Simulation summary

* ZrTa2C3 (Immm), neutral boron at an interstitial site (B_i), calculated in a cell of 30 atoms: r2SCAN meta-GGA largest displacement magnitude among host-lattice atoms 0.451 Å
* Fr2AgSbCl6 (Fm-3m), neutral native chlorine interstitial (Cl_i), calculated in a cell of 30 atoms: HSE06 hybrid DFT largest displacement magnitude among host-lattice atoms 0.718 Å